Calculated properties

Q: What does DFT-r2SCAN give for W5ReC6 (space group P-62m)?
A: The mass per unit volume is 15.79 g/cm³, the E_hull (compound itself excluded from the hull) is 6 meV/atom, the cohesive energy (E_coh) is 7.91 eV atom⁻¹ and the D(EF) is 0.12 per eV per atom.

Task: estimate the DFT-r2SCAN result for Pb3InCa4 (space group Im-3m, No. 229).
Answer: mass per unit volume 6.27 g/cm³, E_hull (compound itself excluded from the hull) 39 meV/atom, cohesive energy (E_coh) 3.02 eV atom⁻¹ and D(EF) 0.54 per eV per atom

Task: estimate the DFT-r2SCAN result for CdGe4As2 (space group I41/amd, No. 141).
Answer: mass per unit volume 5.38 g/cm³, E_hull (compound itself excluded from the hull) 42 meV/atom, cohesive energy (E_coh) 3.23 eV atom⁻¹ and D(EF) 0.08 per eV per atom

Task: estimate the DFT-r2SCAN result for ZnAlON (space group P3m1).
Answer: mass per unit volume 4.63 g/cm³, E_hull (compound itself excluded from the hull) 6 meV/atom and cohesive energy (E_coh) 4.86 eV atom⁻¹

Task: estimate the DFT-r2SCAN result for Zr3Li2N4 (space group R-3m, No. 166).
Answer: mass per unit volume 5.78 g/cm³, E_hull (compound itself excluded from the hull) 14 meV/atom, cohesive energy (E_coh) 5.96 eV atom⁻¹ and D(EF) 0.23 per eV per atom

Task: estimate the DFT-r2SCAN result for VTiMg3N5 (space group P21, No. 4).
Answer: mass per unit volume 3.30 g/cm³, E_hull (compound itself excluded from the hull) 32 meV/atom and cohesive energy (E_coh) 5.13 eV atom⁻¹

Q: What does r2SCAN+rVV10 give for ZrRaSe3 (space group P63/mmc, No. 194)?
A: The mass per unit volume is 6.32 g/cm³, the E_hull (compound itself excluded from the hull) is 22 meV/atom, the cohesive energy (E_coh) is 5.04 eV atom⁻¹ and the D(EF) is 0.03 per eV per atom.

Q: What does r2SCAN+U give for NiCoO2 (space group P4/mmm)?
A: The mass per unit volume is 6.60 g/cm³ and the E_hull (compound itself excluded from the hull) is 9 meV/atom.